{"compound": "chalcopyrite copper gallium sulfide", "space_group": "I-42d", "method": "SCAN", "cell length a [Å]": 5.306, "unit-cell parameter c [Å]": 10.508, "measured": "a = 5.348, c = 10.483 Å (chalcopyrite)"}